Calculated properties

## Sr2PdCu3Sn4 (C222), La substituting for Sr, 1 in 6
PET-OMAD-S (machine-learned potential) results
substitution energy: -0.55 eV

## Ba<sub>2</sub>O<sub>6</sub>SnTi (Amm2, orthorhombic), La-for-Ba substitution, 1 in 6
r²SCAN results
calculated largest energy gap near the Fermi level: 2.710 eV
calculated E<sub>gap</sub> (HOMO-LUMO): 0.000 eV

## AgInSe<sub>3</sub>Sn(110) slab (Cmcm, orthorhombic), 11.3 Å film
r²SCAN results
γ<sub>surf</sub>: 0.36 J/m²

## C<sub>2</sub>Ga<sub>2</sub>TaTi<sub>3</sub>(11-20) slab (P3m1, trigonal), 7.6 Å film
r²SCAN results
electronic density of states near the Fermi level (within about 0.2 eV): 0.569 states/eV per atom

## Ga<sub>2</sub>MgTe<sub>4</sub>(101) slab (I-42m, tetragonal), 10.7 Å film
HSE06 results
calculated minimum direct energy gap: 2.010 eV

## Ag<sub>3</sub>BaIn<sub>3</sub>Sr<sub>2</sub>Y<sub>3</sub> (Imm2, orthorhombic)
r²SCAN results
electronic density of states near the Fermi level (within about 0.4 eV): 0.603 states/eV per atom

## As<sub>3</sub>CuSn<sub>2</sub>(010) slab (Cc, monoclinic), 18.7 Å film
LDA results
E<sub>vac</sub> − E<sub>F</sub>: 4.77 eV

## Mo<sub>8</sub>NbTa<sub>2</sub> (C2/m, monoclinic)
HSE12s results
calculated band gap: 0.00 eV

## AgGeSc (P-6m2, hexagonal)
PET-OMAD-S (machine-learned potential) results
bulk modulus K: 95 GPa

## AgCu<sub>6</sub>Ir (P4/mmm, tetragonal), neutral antisite Cu on the Ag sublattice, 32-atom cell
GAM results
electronic density of states near the Fermi level (within about 0.4 eV): 0.541 states/eV per atom

## RhNbO4 (P2/c), (010) surface, 17.1 Å film
HSE06 results
calculated band gap: 2.22 eV

## Ta3NbMn2, (110) film, about 9 Å thick ({110} on the underlying cubic axes), with Re for the outermost Mn
vdW-DF3-opt1 results
electronic density of states near the Fermi level (within about 0.2 eV): 0.899 states/eV per atom